First-principles data

## α-cristobalite SiO2(101) with 4.9 single silanols per nm², band of the Si-O stretch of OH bonded to Hf and Si (one mode per cell) at the reacting site after the step O-HfCl3* + O → O-HfOCl2* + Cl (earlier: HfCl4 binds at O-H and loses Cl as HCl), 1.6 nm² cell
GGA-PBEsol results
remark: the product may have lower forms
average interatomic distance in the bonds that stretch: 1.696 Å